Simulation summary

Mg2Zr2NiPtZn2 in #115
functional: r2SCAN
Im ε_inter at ħω = 3 eV: 14
Im ε_inter at ħω = 5 eV: 9.1

CaLa2Sc in #123
functional: r2SCAN
Im ε_inter at ħω = 0.5 eV: 67
Im ε_inter at ħω = 0.75 eV: 35
Im ε_inter at ħω = 1 eV: 32
Im ε_inter at ħω = 1.25 eV: 27
Im ε_inter at ħω = 1.5 eV: 25
Im ε_inter at ħω = 2 eV: 18